DFT results

## 4H-SiC, interstitial Zn atom (Zn_i), 4H, q = +2, n_def = 1×10²⁰ cm⁻³, without phonon-carrier scattering, isotropic average
HSE06 (partly with r2SCAN force constants) + T-matrix and Boltzmann transport results
remark: the same calculation in r2SCAN missed its lab check on dopants that give free carriers; the defect's scattering is probably a little low
lattice thermal conductivity at 200 K: 295 W/(m K)
lattice thermal conductivity at 400 K: 134 W/(m K)
lattice thermal conductivity at 600 K: 92.5 W/(m K)